First-principles data

Task: estimate the r2SCAN result for Be2Sn3Se3S3Cl4 (P-1).
Answer: density 3.11 g/cm³, energy above competing phases 25 meV/atom and cohesive energy 3.49 eV/atom

Q: What does r2SCAN give for HfZrC (F-43m)?
A: The magnetic moment is 0.0 μB/atom.

Task: estimate the r2SCAN+rVV10 result for CsLi2Bi (Pmmn).
Answer: mean surface energy of the equilibrium shape 0.36 J/m², share of the equilibrium shape on its main form of face 41 %, flatness of the equilibrium shape 1.21, elongation of the equilibrium shape 1, sphericity of the equilibrium shape 0.93 and formation energy of a 5 nm particle -0.524 eV per atom

Task: estimate the r2SCAN result for KTi9Ta3C8O6 (P31m).
Answer: shear modulus 55 GPa and Young's modulus 142 GPa

Q: What does r2SCAN give for HP1-silicon disulfide?
A: The bulk modulus is 12 GPa.

Task: estimate the r2SCAN result for the (031) surface of Pt3GaGe5 (Imm2).
Answer: surface energy 0.7 J/m2

Q: What does r2SCAN give for ZrMnFe (Imma)?
A: The density is 7.29 g/cm³, the energy above competing phases is 53 meV/atom, the cohesive energy is 4.66 eV/atom and the states at Fermi level is 0.76 per eV per atom.

Q: What does r2SCAN give for Hf2Al2PbC3 (R-3m)?
A: The density is 9.10 g/cm³, the cohesive energy is 6.20 eV/atom and the states at Fermi level is 0.392 per eV per atom.

Task: estimate the r2SCAN result for Hf2Ge3Si (Amm2).
Answer: density 9.60 g/cm³, energy above competing phases 36 meV/atom, cohesive energy 5.33 eV/atom and states at Fermi level 0.23 per eV per atom

Q: What does the RPA on parting layers (on PBEsol's orbitals, with r2SCAN+D3's spacing and relaxation) give for TiS3 (P21/m)?
A: The exfoliation energy by the RPA is 19.8 meV/Å².

Q: What does HSEsol give for Cd7Zn24AlPTe31 (Cm)?
A: The volume is 29 Å³/atom.

Task: estimate the r2SCAN result for Ba6IrGa2 (P-62m).
Answer: shear modulus 5 GPa and Young's modulus 15 GPa